Simulation summary

Within r²SCAN, Mn at the Σ11 (332)[1-10] STGB in fcc Cu (substituted for Cu, areal solute concentration 3.34 atoms/nm²) is found to have a shortest Mn–Mn interatomic distance of 2.53 angstrom, a shortest manganese-copper distance of 2.58 angstrom, a Bader partial charge on the Mn solute of 0.58 e, a GB expansion along the plane normal, referenced to the clean GB of 0.06 angstrom and a magnetic moment of the Mn solute of 3.96 μB.